Simulation summary

Formula  Space group  System  Functional  Remark  Result
AlIn$_3$P$_4$  No. 215  -3% strain along the [111] axis, no transverse cell relaxation  DFT-PBEsol  -  E(ε) − E(0) 9.231 meV/atom; stress along the uniaxial loading direction (positive for tension) -4.148 GPa
In$_3$GaAlSb$_5$  No. 160  -  DFT (LDA)  doubtful: it includes the strain energy of another functional's geometry  formation enthalpy -0.09 eV per atom
InAuSb2  P-4m2  -  DFT-PBEsol  -  minimum optical phonon frequency ω$_{min}$ at the Γ point (imaginary modes negative) 17.05 cm^-1
MoVW$_2$  No. 216  -  HSEsol  -  mean atomic volume 14.7 Å^3/atom
AlTiSiN  No. 186  -  MACE-MPA-0 (machine-learned potential)  doubtful: it relaxed to a cell whose proportions differ from the given one's by over 8%  c$_{44}$ 11.88 GPa; Poisson's ratio (Voigt–Reuss–Hill average) 0.398
ZnCd$_2$Hg$_3$Te$_6$  No. 156  -  DFT-PBEsol  -  c$_{44}$ 12.99 GPa; Poisson's ratio (Voigt–Reuss–Hill average) 0.345; longitudinal wave velocity of the polycrystalline aggregate 3.002 km/s; S-wave velocity of the polycrystalline material 1.459 km/s; elastic Debye temperature θ$_D$ 151.8 K
LaAgO$_3$  No. 167  -  DFT-PBEsol  -  mean density of states in a window of roughly ±0.2 eV centred on E$_F$ 0.193 states/eV per atom
AgZn2AlSe4  I-42m  -  PET-MAD-S 1.6 (machine-learned potential)  -  formation enthalpy -0.80 eV per atom
NbVO$_5$  No. 40  +3.6% isotropic strain within the (001) plane  DFT-PBEsol  -  total (electronic + ionic) dielectric constant 12.6
V5Ga  P2/m  -  DFT (r2SCAN)  -  crystallographic density D$_x$ 6.699 g cm⁻³; mean NN distance 2.525 Å; mean nearest-neighbour (NN) distance of gallium for a coordination number of 14 2.784 Å
MgPd$_2$Cd  No. 225  lattice parameters set to MgPd$_2$Cu values  DFT (r2SCAN)  -  mean density of states in a window of roughly ±0.2 eV centred on E$_F$ 0.358 states/eV per atom; mean Fermi velocity ⟨v$_F$⟩ 8.642 10⁵ m/s; Drude plasma energy ħω_p averaged over directions 7.792 eV; mean ρ$_0$ × λ over crystal directions 8.273 10⁻¹⁶ Ω m²
Sc3InN4  P-43m  -  DFT (r2SCAN)  -  highest zone-center phonon frequency of the computed cell 623.7 cm^-1; E$_{mix}$ (ref. InN and ScN, both F-43m) -2.700 meV/atom